1. CrAl5 (P-62m): HSEsol maximum local spin moment 3.162 Bohr magnetons
2. NiBaO₂ (P3₁21, #152), ↑↑↓ spin order: PBEsol (remark: doubtful) maximum local spin moment 1.057 Bohr magnetons, total energy relative to the ferromagnetically initialised calculation 24.33 meV per Ni atom
3. MnMgRb₂F₆ (P4/mmm, #123): PBEsol (remark: not the ground state) maximum local spin moment 4.126 Bohr magnetons
4. MnKCsCl₄Br₂ (I-4m2, #119): HSE06 maximum local spin moment 3.402 Bohr magnetons
5. Y₂NdO₄Cl (P4/mmm, #123): PBEsol maximum local spin moment 2.756 Bohr magnetons
6. VTiHf₂O₈ (Pmm2, #25), at p = 3 GPa: HSE06 maximum local spin moment 0.984 Bohr magnetons
7. KLaFeCl6 (P312), on the lattice of KYFeCl6: HSE06 maximum local spin moment 3.651 Bohr magnetons
8. MgNdPO (R-3m, #166): PBEsol maximum local spin moment 2.859 Bohr magnetons